PET-OMat-S (machine-learned potential) gives LuLaCrGa6 (space group F-43m, No. 216) a formation energy from the elements of -0.4 eV atom⁻¹. r²SCAN+rVV10 predicts that BaPb3Al2Ta2O12 (space group I4mm) has a formation energy from the elements of -2.7 eV atom⁻¹. PET-OMAD-S (machine-learned potential) gives Hf3Zr3Al6C10 (space group P-3m1, No. 164) a formation energy from the elements of -0.6 eV atom⁻¹. PET-MAD-S 1.6 (machine-learned potential) gives In2GaP3 (space group Imm2, No. 44) a formation energy from the elements of -0.4 eV atom⁻¹. DFT-PBEsol gives Na2LiSbO4 (space group P-6m2) (remark: doubtful: it includes the strain energy of another functional's geometry) a formation energy from the elements of -1.3 eV atom⁻¹. SevenNet-l3i5 (machine-learned potential) gives Mn2Ni4HgSi (space group R-3m, No. 166) a formation energy from the elements of -0.2 eV atom⁻¹. DFT (LDA) predicts that SnTiS2Se2 (space group P2/m, No. 10) (remark: doubtful: it includes the strain energy of another functional's geometry) has a formation energy from the elements of -0.8 eV atom⁻¹. DFT-PBEsol gives PbMgSSe (space group Pmm2, No. 25) a formation energy from the elements of -0.8 eV atom⁻¹.